First-principles data

ScZr3N (Pm-3m) by PBEsol -> net magnetic moment μ 0.00 μ_B/atom
VCrCo6 (P-6m2) by r²SCAN -> net magnetic moment μ 0.43 μ_B/atom
As4S3 (tetraarsenic trisulfide) (R-3m), (0001) facet by r2SCAN+D4 (remark: perhaps lowered by a distortion) -> surface formation energy 0.32 J m⁻²
Ba2InAlO5 (P63/mmc) by r²SCAN -> ε_elec from r2SCAN 3.53
La2RhAu(1 0 0) (P21/m) by r²SCAN -> workfunction 2.62 eV
Mg4Cu(1 1 0) (I4/m) by r²SCAN (remark: on (110), next to Mg) -> r2SCAN H2(g) dissociative chemisorption barrier 0.907 eV, energy of dissociatively adsorbed H2 with adjacent fragments, using the r²SCAN functional -0.27 eV, transition-state energy ETS for dissociative adsorption of H2 (r²SCAN) 0.91 eV
SnNb(PO4)3(10-14) (R3c) by r²SCAN (remark: may be polar) -> surface formation energy 1.33 J m⁻²
Ca3FeAlHf2SiO12 (I-42d) by r2SCAN+U -> shear modulus 74 GPa, elastic modulus (E) 187 GPa
Mg(IO3)2 (magnesium iodate) (P21) by r²SCAN -> net magnetic moment μ 0.00 μ_B/atom
Y6Ni2Cu (P-62m) by r2SCAN+rVV10 -> atomic volume 23.9 Å³/atom
ordered Mg0.5Hg0.5Se0.5S0.5 (R3m), Cu atom occupying a Mg lattice site by r2SCAN+rVV10, against HSE06's band edges -> acceptor level above the VBM 0.57 eV, deepest defect level measured from the nearest band edge 0.57 eV
PtGa(2 0 1) (P213) by r²SCAN -> workfunction 4.80 eV
Ni5Zn2Sb (Cmmm) by r²SCAN -> atomic volume 12.3 Å³/atom
TaTe4 (tantalum tetratelluride) (P4/ncc), Be interstitial by r2SCAN+rVV10 -> Eb of one added Be atom -1.08 eV, ΔV on adding one Be atom 21.3 Å^3, net spin moment change of the simulation cell after inserting one beryllium atom 0.00 μB
BaAg4As2 (R-3m) by r²SCAN -> B0 64 GPa
Y3InC(2 1 0) (Pm-3m) by r²SCAN -> workfunction 3.00 eV